Compound & Symmetry & Case & Method & Remark & Result \\
\hline
Zn$_{2}$CdS$_{2}$Te & Imm2, #44 & on the lattice of MgZn2S2Te & GGA-PBEsol & - & directionally averaged hole effective mass (harmonic mean) 0.493 m0 \\
potassium zinc selenide (K$_{6}$ZnSe$_{4}$) & P6$_{3}$mc, #186 & at 1.5 GPa & GGA-PBE & - & directionally averaged hole effective mass (harmonic mean) 1.024 m0 \\
ordered Ba$_{0.8}$Ca$_{0.2}$ZrO$_{3}$ & Cmmm, #65 & - & r²SCAN & - & directionally averaged hole effective mass (harmonic mean) 1.469 m0 \\
beta-quartz SiO$_{2}$ & - & -3.6% uniaxial strain along [1-100], other dimensions held & GGA-PBEsol & doubtful & directionally averaged hole effective mass (harmonic mean) 2.485 m0 \\
AlKSiO$_{4}$ & P31c, #159 & -3% biaxial strain in the (0001) plane & DFT-LDA & - & directionally averaged hole effective mass (harmonic mean) 1.809 m0 \\
ruthenium oxide (RuO$_{4}$) & C2/c, #15 & at 4 GPa & rev-vdW-DF2 & doubtful & directionally averaged hole effective mass (harmonic mean) 1.775 m0 \\
Ga$_{2}$GeSiO$_{7}$ & Cm, #8 & - & GGA-PBE & doubtful: it relaxed to a cell whose proportions differ from the given one's by over 8% & directionally averaged hole effective mass (harmonic mean) 2.197 m0 \\
ordered Cd$_{0.5}$Zn$_{0.5}$S & P3m1, #156 & +1.5% uniaxial strain along [1-100] & GGA-PBE & - & directionally averaged hole effective mass (harmonic mean) 0.406 m0; strain energy per atom 0.839 meV atom⁻¹; uniaxial stress σ (positive in tension) 0.905 GPa \\